First-principles data

the second transition state in the aqueous cleavage of the Ge-Si bond of GeH(SiH3)F-SiH3 (a cluster model of SiGe) by HF (3 further explicit waters, etchant at 1 mol/L, associative path; at this point: Ge-Si breaks and H transfer) was studied in ωB97M-V/SMD//B3LYP-D4, where its Ge-Si Wiberg bond order (bond to the leaving group) equals 0.09, its intrinsic atomic orbital charge on the central Ge equals 1.09 e and its intrinsic atomic orbital charge on the leaving Si equals -0.12 e.
Within HSE06 on r²SCAN geometries, an O atom (bonded to 3 Ga; 2.26 Å from the defect) at interstitial H (charge +1; as a hydroxyl; nearest metals Ga at 2.3 Å, Ga at 2.3 Å, Ga at 2.8 Å, Ga at 2.8 Å and Ga at 3.2 Å) in amorphous Ga2O3 (remark: such values missed their lab check; a learned potential made the glass) is found to have a quadrupole coupling C_Q of ¹⁷O of 3.81 MHz.
an isolated system of one neutral zirconium atom and one neutral bismuth atom (lowest state found, E<sub>int</sub>/V<sub>nn</sub>, with V<sub>nn</sub> the nuclear repulsion energy) was studied in scalar-relativistic r²SCAN (remark: not checked against measurements), where its screening function (0.8 Å apart) equals 0.0127, its screening function (0.9 Å apart) equals 0.00882 and its screening function (1 Å apart) equals 0.00628.
The reaction Hf(hfac)3* + F* + Hhfac(g) → Hf(hfac)4* + HF(g) at a top Hf atom (originally bonded to 5 F and 1 O) on am-HfO<sub>2</sub> with 6.7 F per nm² of surface (in-plane supercell area: 1.19 nm2) was studied in RPBE//r²SCAN+rVV10 (remark: not checked against measurements; a state may be metastable; crowded by its periodic images; one patch of a glass that a learned potential made; the surface is metastable, as it has a lower form), where its reaction energy of the ligand's uptake equals 3.84 eV.
the process e⁻ + InBr<sub>3</sub>(C<sub>2</sub>H<sub>4</sub>) → InBr<sub>3</sub>⁻ + C<sub>2</sub>H<sub>4</sub> (DEA, gas phase) was studied in CCSD(T)//ωB97X-D3(BJ) (remark: not checked against measurements), where its thermochemical threshold energy at 0 K equals -1.93 eV.
the L12 Al3Sc(111) / Si-terminated fluorite CoSi2(111) junction (listed from the bottom up, matched at 3:7 surface cells, strained by up to 0.3%, each crystal's close-packed rows turned from the last one's by 11°) was studied in r2SCAN (remark: an idealized interface), where its interlayer spacing (between the lower Al3Sc and the upper CoSi2) equals 2.11 Å, its shortest Al-Si distance (between the lower Al3Sc and the upper CoSi2) equals 2.48 Å, its shortest Al-Co distance (between the lower Al3Sc and the upper CoSi2) equals 2.66 Å, its shortest Sc-Si distance (between the lower Al3Sc and the upper CoSi2) equals 2.53 Å and its shortest Sc-Co distance (between the lower Al3Sc and the upper CoSi2) equals 2.91 Å.
atomic Cl adsorbed on α-quartz SiO2(0001) with 9.7 F per nm² (0.70/nm² coverage) was studied in HSE06-D3//r²SCAN+rVV10 (remark: not checked against measurements), where its adsorption energy (negative if bound) equals -0.15 eV and its adsorption energy (against half a free Cl2 molecule) equals 1.16 eV.
Within ωB97X-D3(BJ), the abstraction reaction Al(C<sub>2</sub>H<sub>5</sub>)<sub>3</sub> + OH → Al(CH<sub>3</sub>CH)(C<sub>2</sub>H<sub>5</sub>)<sub>2</sub> + H<sub>2</sub>O in the gas phase is found to have a C-H distance (reacting bond in the first reactant) of 1.11 Å, a C-H Mayer bond order (reacting bond in the first reactant) of 0.90, a Hirshfeld charge on the Al in the first reactant of 0.57 e and a Hirshfeld charge on the C at the reaction site in the first reactant of -0.26 e.
Within PBEsol, O atoms randomly occupying interstitial sites in Al1 Ru1 (space group #221) (c = 11.8/100 per lattice site) is found to have a density of states at the Fermi level of 0.53 states/(eV atom).
Within r²SCAN+rVV10//rev-vdW-DF2, Hf(cyclo[CCHCHCHCH])Cl3 adsorbed on Si-terminated HfSi(210) (axes b < c < a) (remark: the same calculation in rev-vdW-DF2 missed its lab check) is found to have a formation energy (against Hf(s), CH4(g), HCl(g) and H2(g)) of -1.29 eV.
Interstitial aluminum in rutile TiO<sub>2</sub> (space group #136) was studied in HSE06 (remark: this charge state isn't settled), where its distance from the Al atom to its nearest neighbour, O (charge +3) equals 1.77 Å and its distance from the Al atom to its nearest neighbour, O (charge +2) equals 1.77 Å.
Within rev-vdW-DF2, the CH<sub>3</sub>C* adlayer on C49-TiSi<sub>2</sub>(021) (Si termination, a < c < b) (periodic surface cell of 1.36 square nanometres) is found to have a work function (7.4 per nm²) of 3.70 eV, a mean Bader charge per adsorbate (7.4 per nm²) of -1.59 e, a work function (8.1 per nm²) of 3.49 eV and a mean Bader charge per adsorbate (8.1 per nm²) of -1.58 e.
Within PBEsol, Sn_Al at the 1/2⟨110⟩ edge dislocation in Al (space group #225) (slip vector 1/2⟨110⟩ on (111), line sense along ⟨112⟩, one defect per 9.8 Å of dislocation length) (remark: the same calculation in r2SCAN missed its lab check) is found to have a binding energy to the dislocation (positive if they attract) of 0.44 eV.
Within r2SCAN, an In atom (bonded to 6 O at 2.09 to 2.30 Å) in amorphous oxide with a metal composition of In:Ga:Zn = 10:1:1 (sample 3, generated by quenching, no defect introduced) (remark: such values missed their lab check, which had only other elements; a learned potential made the glass) is found to have a quadrupole coupling C_Q of ¹¹⁵In of 187 MHz and a field-gradient asymmetry η of 0.86.
the process e⁻ + AuCl(NH<sub>3</sub>) → AuCl⁻ + NH<sub>3</sub> (DEA, gas phase) was studied in ωB97M-V//ωB97X-D3(BJ) (remark: not checked against measurements), where its thermochemical threshold energy at 0 K equals -0.11 eV.
V_O in amorphous In-Zn-O (In:Zn = 2:1 at. ratio) (S2 (168-atom structural model)) was studied in DD-PBE0 + transition-state theory with r²SCAN prefactors (remark: a learned potential made the glass; not checked against measurements), where its log10 of the defect's diffusivity in cm²/s (charge +2, at 100 °C) equals -15.1, its log10 of the defect's diffusivity in cm²/s (charge +2, at 200 °C) equals -12.1, its log10 of the defect's diffusivity in cm²/s (charge +2, at 300 °C) equals -10.2 and its log10 of the defect's diffusivity in cm²/s (charge +2, at 400 °C) equals -9.0.
the gas-phase dissociation Ru(PhEt)(chd) → Ru(chd) + PhEt (PhEt: ethylbenzene, chd: 1,3-cyclohexadiene) was studied in B2GP-PLYP-D3(BJ)//ωB97X-D3(BJ) (remark: not checked against measurements), where its bond dissociation energy at 0 K equals 3.63 eV.
Within r2SCAN, an O atom (bonded to 1 In, 1 Ga and 1 Zn; 3.05 Å from the defect) at interstitial H (charge -1; as H on metal; nearest metals Ga at 1.6 Å, Zn at 2.0 Å, Ga at 2.6 Å, Zn at 3.1 Å and In at 3.2 Å) in low-density a-InGaZnO<sub>4</sub> (ρ = 5.53 g/cm³) (remark: such values missed their lab check; a learned potential made the glass; usually not the lowest form at this charge) is found to have a quadrupole coupling C_Q of ¹⁷O of 5.49 MHz and a field-gradient asymmetry η of 0.35.
the gas-phase reaction WF6 + Si(OH)2(OSiH3)2 → W(OSi(OH)(OSiH3)2)F5 + HF (second reactant: a molecular model of a geminal silanol; surface modeled: silica) was studied in transition-state theory with Eckart tunneling on PBE0-D3(BJ)//ωB97X-D3(BJ) (remark: not checked against measurements), where its log10 of the rate constant in cm³ molecule⁻¹ s⁻¹ (100 °C, high-pressure limit) equals -23.5, its log10 of the rate constant in cm³ molecule⁻¹ s⁻¹ (200 °C, high-pressure limit) equals -22.0, its log10 of the rate constant in cm³ molecule⁻¹ s⁻¹ (300 °C, high-pressure limit) equals -20.9 and its log10 of the rate constant in cm³ molecule⁻¹ s⁻¹ (400 °C, high-pressure limit) equals -20.2.
the gas-phase dissociation MgMe(OH) → Mg(OH) + CH3 was studied in ωB97M-V//ωB97X-D3(BJ) (remark: not checked against measurements), where its bond dissociation energy at 0 K equals 2.85 eV.
Within r2SCAN, the intrinsic stacking fault on (111) in SiC (space group F-43m) (with 2×10²⁰ free holes per cm³) is found to have an expansion normal to the fault of 0.019 Å.
the first intermediate in the aqueous cleavage of the Si-O bond of Si(OCH3)2(CH2OC(O)(CH2CH2CH3))-OCH3 by acid hydrolysis with H3O⁺ (3 further explicit waters, etchant at 1 mol/L, associative path; at this point: adduct) was studied in B3LYP-D4/C-PCM, where its Si-O distance (bond to the leaving group) equals 1.643 Å.
Aluminum-site copper in ordered In<sub>0.75</sub>Al<sub>0.25</sub>As (space group #215) (alloy with ordered site occupancies) was studied in r²SCAN+rVV10 (remark: this charge state isn't settled), where its Bader charge of the Cu atom (defect charge 0) equals 0.31 e.
The band of the bend of OH bonded to Al (one mode per cell) at the reacting site before the step O-H* + SiMe3(NMe2) → O-SiMe3* + HNMe2 on Al<sub>2</sub>O<sub>3</sub> (amorphous, surface OH: 7.2 nm⁻²) (slab model with a cell area of 1.1 nm²) was studied in r²SCAN+rVV10 (remark: such values missed their lab check in r2SCAN+rVV10; one small patch, and a learned potential made the glass), where its harmonic wavenumber equals 674 cm-1 and its harmonic wavenumber with D in place of H equals 562 cm-1.
Within ωB97M-V//ωB97X-D3(BJ), gaseous RuOBr⁺ (singlet, cation of: bromooxoruthenium) (remark: a ground state's spin is unsure) is found to have an electronic energy of the triplet relative to the singlet of 0.47 eV and an electronic energy of the quintet relative to the singlet of 0.53 eV.
Within r²SCAN+rVV10//rev-vdW-DF2, the reaction CH3CCH* → CH2CCH* + H* on W(110) (remark: the same calculation in rev-vdW-DF2 missed its lab check) is found to have an activation barrier from the adsorbed reactant of 0.70 eV and an energy of the transition state relative to the gas-phase reactant of -4.21 eV.
Within r²SCAN+rVV10 on r²SCAN geometries, an extra La atom in organosilicate glass (SiCOH) with CH2 as a quarter of its bridges (Fermi level at mid-gap) (remark: not checked against measurements; the glass is a bond-switching model) is found to have a most stable charge state of 1 e.
Within ωB97M(2)//PBE0-D3(BJ), the gas-phase reaction Ni(Me-amd)2 → Ni(CH3NC(CH3)NCH2) + HMe-amd (HMe-amd: N,N'-dimethylacetamidine, Me-amd: N,N'-dimethylacetamidinate) (remark: not checked against measurements; a ground state's spin is unsure) is found to have a reaction enthalpy at 298 K of 292.7 kJ/mol.
Within r2SCAN, O-deficient, Mg-doped monoclinic ZrO<sub>2</sub> (P21/c), 9.38% of cation sites holding Mg and 4.69% of O sites empty for charge neutrality (fully relaxed Zr<sub>29</sub>Mg<sub>3</sub>O<sub>61</sub> supercell, one special quasi-random structure) (remark: not checked against measurements; a more distorted form of the stress-free polar phase is lower) is found to have an energy relative to the polar Pca21 phase of -42.7 meV per formula unit.
Within LAK on r²SCAN geometries, an O atom (bonded to 2 In and 2 Ga at 1.96 to 2.31 Å) in a-In-Ga-O (cation ratio In:Ga = 1:1) (sample 2, generated by quenching, no defect introduced) (remark: such values missed their lab check; a learned potential made the glass) is found to have a quadrupole coupling C_Q of ¹⁷O of -0.63 MHz.
Within PBEsol, Ru at the Σ5 symmetric tilt grain boundary with [001] tilt axis and (210) GB plane in bcc Mo (solute coverage of one atom per 0.89 nm²) (remark: only its sign in r2SCAN was checked against measurements; the fracture surfaces are metastable) is found to have a Rice-Wang change in the work of separation per solute atom (negative if embrittling) (solute at its most stable site on either fracture surface) of -0.02 eV.
Within ωB97M-V with measured sublimation enthalpies, the reaction RuOF4(g) + (CH3)2NNH2(g) → Ru(s) + CF2O(g) + HCN(g) + 5/2 H2(g) + 1/2 N2(g) + 2 HF(g) (remark: this method missed its lab check) is found to have a reaction enthalpy at 298 K of -3.99 eV.